DFT results

Formula; Space group; System; Method; Remark; Surface formation energy [J/m^2]
Ag2Pt(100) slab; P2/m; 13.9-Å-thick slab; WC; doubtful: it includes the strain energy of another functional's geometry; 1.18
Al2PrSi2(10-11) slab; P-3m1; 6.4-Å-thick slab; PET-OMat-S (machine-learned potential); -; 0.75
GaMn3Hf2(10-10) slab; P63/mmc; 4.2-Å-thick slab; r²SCAN; -; 1.85
Nb5Al3; I4/mcm; (101) surface, 11.3 Å film; r²SCAN; -; 2.28